Calculated properties

Formula, Symmetry, System, Method, Result
POBr₃, Pmn2₁, -, HSE06+BSE, binding energy Eb of the lowest-energy direct exciton 2.550 eV; lowest optically allowed excitonic transition energy 3.269 eV
Ga3AlPSb3, R3m, -0.5% biaxial strain in the (0001) plane, MS-B86bl, electronic DOS in a window of about ±0.2 eV centered on the Fermi energy 0.034 states/eV per atom